Computed values

Task: estimate the PET-OMat-S+D3(BJ) (machine-learned potential) result for Ge5SiP6 (Cm).
Answer: G_Hill 37.07 GPa and aggregate Young's modulus Y (VRH) 87.50 GPa

Q: What does DFT (r2SCAN) give for Pt2PbO4 (P-1) (remark: doubtful)?
A: The near-Fermi-level density of states (DOS, window half-width ≈ 0.4 eV) is 0.287 states/eV per atom.

Task: estimate the PBE+D3(BJ) result for the point defect Cl_S in 2H-WSSe (1 out of 8) (remark: doubtful).
Answer: cell spin magnetic moment 0.182 μB and largest local magnetic moment (spin contribution) 0.039 μB

Task: estimate the DFT-PBE result for α-quartz GeO2 (P3_121).
Answer: unit-cell parameter a 5.090 angstrom and unit cell dimension c 5.767 angstrom
Measurements on GeO2 (P3121) find a = 4.972, c = 5.684 Å (trigonal, C8 type).

Q: What does DFT-PBEsol give for a 2D form of Pb3I5Cl (remark: doubtful)?
A: The E_vac − E_VBM is 6.38 eV.

Q: What does DFT-PBE give for the AgCu2Sn(1 0 0) surface (P2_1/m) (10.0-Å-thick slab)?
A: The surface energy σ is 0.68 J m⁻².

Q: What does DFT (LDA) give for a 2D form of ordered Zr0.5Ti0.5Se2 (P2/m) (thickness 1 layer) (remark: doubtful)?
A: The E_vac − EF is 5.53 eV.

Task: estimate the DFT (LDA) result for the (11-20) surface of LiBSe2 (P3m1) (8.8 Å film).
Answer: E_vac − E_VBM 4.63 eV

Task: estimate the DFT-PBEsol result for Pb substituting for In (next to 4 P) in In2Ga2P3As (R3m) (1 in 8).
Answer: unit-cell parameter a 4.059 angstrom, unit cell dimension c 39.92 angstrom, average of the 4 shortest interatomic distances from the doping site 2.631 angstrom and relative change in mean atomic volume 1.595 %

Task: estimate the PET-OMat-S (machine-learned potential) result for a sheet of Hf2Sn2Se3STe4.
Answer: ΔE_mix vs. isostructural 2D HfSnSe2Te2 and 2D HfSnS2Te2 -0.951 meV per atom

Task: estimate the PBEsol+U result for BaSrZnTeO6 (F-43m).
Answer: optical anisotropy Δn (ne − no) 0.000

Q: What does HSE06@PBE give for a sheet of SnPbO2 (P4/nmm) (3 layers)?
A: The calculated E_gap is 1.60 eV.

Q: What does rVV10 give for the point defect V_Mo^0 in WMoSTe3 (P3m1) (calculated in a cell of 24 atoms)?
A: The mean radial shift ⟨Δr⟩ of the defect's first neighbours (negative if inward) is -0.012 angstrom and the max. displacement of host atoms is 0.174 angstrom.

Q: What does r2SCAN+D4 give for a 2D form of InSbSe3 (R3m) (thickness 1 layer) (remark: doubtful)?
A: The CBM depth below vacuum is 5.06 eV.

Task: estimate the PBE+U result for InCu3O2 (R-3m) (remark: doubtful).
Answer: near-Fermi-level density of states (DOS, window half-width ≈ 0.2 eV) 0.027 states/eV per atom

Q: What does DFT (LDA) give for double perovskite Rb2AgSbCl6?
A: The mean atomic volume is 27.6 Å³/atom.

Task: estimate the DFT (LDA) result for Y3Au3Sb4 (I-43d).
Answer: calculated largest energy gap near the Fermi level 0.635 eV and calculated highest occupied to lowest unoccupied eigenvalue gap 0.635 eV

Task: estimate the PET-OMat-S (machine-learned potential) result for the point defect V_Cr^0 in AlB2-type CrB2 (boron-rich, 24 atoms/cell).
Answer: E_form -0.13 eV

Q: What does DFT-PBE give for Li substituting for Cd in defect chalcopyrite CdAl2Te4 (I-4) (1 in 5) (remark: doubtful)?
A: The cell spin magnetic moment is 0.454 μB and the largest local magnetic moment (spin contribution) is 0.029 μB.

Q: What does DFT (LDA) give for the Ga2AlAs3(0 1 0) surface (Imm2) (12.1-Å-thick slab)?
A: The E_vac − E_VBM is 5.29 eV.

Task: estimate the HSE06@PBE result for a (001) film of MgO (about 8 Å thick, with Zn for the outermost Mg).
Answer: CBM depth below vacuum 3.24 eV

Q: What does DFT (r2SCAN) give for BaTiSO2 (P4/mmm)?
A: The mass per unit volume is 5.125 g/cc, the avg. NN distance rNN is 2.290 angstrom, the average bond length from O to its 2 closest atoms is 2.050 angstrom and the average bond length from S to its 2 closest atoms is 2.401 angstrom.

Task: estimate the HSE06@PBE result for the InGa2N3(0 1 0) surface (Cm) (15.0-Å-thick slab).
Answer: calculated E_gap 1.66 eV

Q: What does PET-OMAD-S (machine-learned potential) give for ordered MgCl1.5Br0.5 (P-6m2)?
A: The G_Hill is 8.77 GPa, the aggregate Young's modulus Y (VRH) is 24.34 GPa, the elastic stiffness coefficient c11 is 38.79 GPa, the elastic stiffness coefficient c12 is 37.37 GPa, the elastic stiffness coefficient c13 is 13.33 GPa and the elastic stiffness coefficient c33 is 134.6 GPa.